First-principles data

Task: estimate the PBE result for monoclinic C1 Hf2 N4 Nb2 Ta1 [Cm].
Answer: DOS within ~0.4 eV of E_F 0.355 states/eV per atom

Task: estimate the GFN1-xTB (tight binding) result for SnSi3C4 [Cm].
Answer: DOS within ~0.4 eV of E_F 0.336 states/eV per atom

Task: estimate the r2SCAN+D3(BJ)-ATM result for monoclinic Ge1 Si7 Ta2 W2 [Cm].
Answer: DOS within ~0.4 eV of E_F 0.219 states/eV per atom

Q: What does r2SCAN give for an Ag_Li center (13-fold site) in rhombohedral Li2 Si1 [R-3m] (6.25% Ag)?
A: The DOS within ~0.4 eV of E_F is 0.184 states/eV per atom.

Q: What does PBEsol give for a neutral V_Co center (site 3 of 4) in trigonal Co8 Nb1 Ta2 Ti1 [P3m1] (36-atom cell)?
A: The DOS within ~0.4 eV of E_F is 1.399 states/eV per atom, the spin polarisation in the vicinity of the Fermi level is -5.68 % and the maximum local spin moment is 0.840 μB.

Q: What does r2SCAN give for tetragonal Ir1 La1 Si3 [I4mm]?
A: The DOS within ~0.4 eV of E_F is 0.296 states/eV per atom.

Q: What does revPBE give for a neutral V_N center in trigonal C1 N2 Ti3 [P-3m1] (24-atom cell)?
A: The DOS within ~0.4 eV of E_F is 0.378 states/eV per atom.

Q: What does PBEsol give for a Ti_Cr center in bcc chromium (6.25% Ti)?
A: The DOS within ~0.4 eV of E_F is 0.642 states/eV per atom.

Task: estimate the PBEsol result for a neutral V_N center in rhombohedral C1 Hf1 N1 Zr1 [R3m] (28-atom cell).
Answer: DOS within ~0.4 eV of E_F 0.232 states/eV per atom

Task: estimate the PBE result for orthorhombic tungsten diphosphide (WP2) [Cmc2_1].
Answer: DOS within ~0.4 eV of E_F 0.190 states/eV per atom

Q: What does PBEsol give for Pt2GeSi [P21/m]?
A: The DOS within ~0.4 eV of E_F is 0.280 states/eV per atom.

Task: estimate the PBE result for hexagonal ordered Ta0.75Nb0.25C [P-6m2] (remark: doubtful).
Answer: DOS within ~0.4 eV of E_F 0.394 states/eV per atom

Task: estimate the LDA result for trigonal Ge1 S1 Se1 [P3m1].
Answer: DOS within ~0.4 eV of E_F 0.252 states/eV per atom

Task: estimate the LDA result for Sn substituting for Ge (site 2 of 3) in Si5C2Ge3 [Cm] (1 in 9).
Answer: DOS within ~0.4 eV of E_F 0.106 states/eV per atom

Q: What does revTPSS give for C15 ZrMo2 [Fd-3m]?
A: The DOS within ~0.4 eV of E_F is 0.625 states/eV per atom.

Q: What does GFN1-xTB (tight binding) give for N substituting for C (site 5 of 5) in TaSi4C5 [P3m1] (1 in 20)?
A: The DOS within ~0.4 eV of E_F is 0.231 states/eV per atom.

Task: estimate the PBEsol result for Pb substituting for Sb in rhombohedral Sb [R-3m] (1 in 32).
Answer: DOS within ~0.4 eV of E_F 0.271 states/eV per atom

Task: estimate the optB88-vdW result for a neutral V_Mo center (site 1 of 2) in orthorhombic Mo2 Se8 Ta1 W1 [Pmm2] (24-atom cell).
Answer: DOS within ~0.4 eV of E_F 0.294 states/eV per atom

Task: estimate the r2SCAN result for a Zr_Nb center in A15 triniobium aluminide (8.33% Zr) (remark: doubtful: the average over energy may be far from the value at the Fermi level itself, and can even change the other way).
Answer: DOS within ~0.4 eV of E_F 1.207 states/eV per atom

Task: estimate the PBEsol result for a neutral Y interstitial in YB6 [Pm-3m] (28-atom cell).
Answer: DOS within ~0.4 eV of E_F 0.171 states/eV per atom

Q: What does r2SCAN+rVV10 give for a neutral Zr_Ni center in Ni3Sn-type ZrNi3 (24-atom cell)?
A: The DOS within ~0.4 eV of E_F is 0.504 states/eV per atom.

Task: estimate the optB88-vdW result for Cl substituting for C (site 3 of 4) in TiHfCN [Pm] (25% Cl).
Answer: DOS within ~0.4 eV of E_F 0.378 states/eV per atom

Task: estimate the LAK result for orthorhombic Al12 Mo1 W1 Zr2 [Pmmm].
Answer: DOS within ~0.4 eV of E_F 0.251 states/eV per atom

Task: estimate the PW91 result for B2 CoAl [Pm-3m] (remark: doubtful).
Answer: DOS within ~0.4 eV of E_F 0.451 states/eV per atom